crystal  method  remark  result
NaInSe2(11-20)/ThO2(111) heterostructure, lattice match 3  r2SCAN+rVV10 with HSE06 band edges  -  Ev(NaInSe2) - Ev(ThO2) 1.86 eV; Ec(NaInSe2) - Ec(ThO2) -2.39 eV
cubic ZrO2(111)/MgO(100) heterostructure  r2SCAN+rVV10 with HSE06 band edges  -  Ev(ZrO2) - Ev(MgO) -0.850 eV; Ec(ZrO2) - Ec(MgO) -2.55 eV
SrO(100)/BAs(110) heterostructure  r2SCAN+rVV10 with HSE06 band edges  -  Ev(SrO) - Ev(BAs) -0.319 eV; Ec(SrO) - Ec(BAs) 2.70 eV
InGaAs2(100) [zincblende (110)]/Ba2SnO4(001) heterostructure, lattice match 2  r2SCAN+rVV10 with HSE06 band edges  -  Ev(InGaAs2) - Ev(Ba2SnO4) 2.21 eV; Ec(InGaAs2) - Ec(Ba2SnO4) -1.66 eV
SnS(100)/KDyS2(10-14) heterostructure, lattice match 2  r2SCAN+rVV10 with HSE06 band edges  4f levels left out  Ev(SnS) - Ev(KDyS2) 1.10 eV; Ec(SnS) - Ec(KDyS2) -0.828 eV
SnSe(010) [Cmcm]/AlN(10-10) heterostructure  r2SCAN+rVV10 with HSE06 band edges  -  Ev(SnSe) - Ev(AlN) 2.32 eV; Ec(SnSe) - Ec(AlN) -2.84 eV
LiZnP(110)/Si(110) heterostructure, lattice match 3  r2SCAN+rVV10 with HSE06 band edges  -  Ev(LiZnP) - Ev(Si) -0.381 eV; Ec(LiZnP) - Ec(Si) 0.355 eV
I4/mmm Sr2TiO4(001) on F-43m GaAs(100), fit 2  r2SCAN+rVV10 with HSE06 band edges  -  Ev(Sr2TiO4) - Ev(GaAs) -3.02 eV; Ec(Sr2TiO4) - Ec(GaAs) -0.789 eV
tetragonal ZrO2(100)/BiO2(100) heterostructure  r2SCAN+rVV10 with HSE06 band edges  -  Ev(ZrO2) - Ev(BiO2) -0.205 eV; Ec(ZrO2) - Ec(BiO2) 3.18 eV
AlF3(01-12)/ZnV2O6(001) heterostructure  r2SCAN+rVV10 with HSE06 band edges  -  Ev(AlF3) - Ev(ZnV2O6) -2.36 eV; Ec(AlF3) - Ec(ZnV2O6) 4.80 eV
V2O5(001)/InSb(110) heterostructure  r2SCAN+rVV10 with HSE06 band edges  -  Ev(V2O5) - Ev(InSb) -2.58 eV; Ec(V2O5) - Ec(InSb) 0.167 eV
FeAs2(010)/Ta3N5(110) heterostructure  r2SCAN+rVV10 with HSE06 band edges  -  Ev(FeAs2) - Ev(Ta3N5) 0.942 eV; Ec(FeAs2) - Ec(Ta3N5) 0.0301 eV
Fm-3m K2S(111) on I-42d AgGaTe2(110)  r2SCAN+rVV10 with HSE06 band edges  -  Ev(K2S) - Ev(AgGaTe2) -0.493 eV; Ec(K2S) - Ec(AgGaTe2) 1.80 eV
I4/mmm Cs2HgO2(001) on R-3m NaRhO2(10-14)  r2SCAN+rVV10 with HSE06 band edges  -  Ev(Cs2HgO2) - Ev(NaRhO2) -1.27 eV; Ec(Cs2HgO2) - Ec(NaRhO2) -1.11 eV
Fm-3m RbI(100) on P63/mmc MoTe2(0001), fit 2  r2SCAN+rVV10 with HSE06 band edges  -  Ev(RbI) - Ev(MoTe2) -0.936 eV; Ec(RbI) - Ec(MoTe2) 2.46 eV
F-43m ZnTe(100) on P4/nmm SnO(001)  r2SCAN+rVV10 with HSE06 band edges  -  Ev(ZnTe) - Ev(SnO) 0.191 eV; Ec(ZnTe) - Ec(SnO) 1.98 eV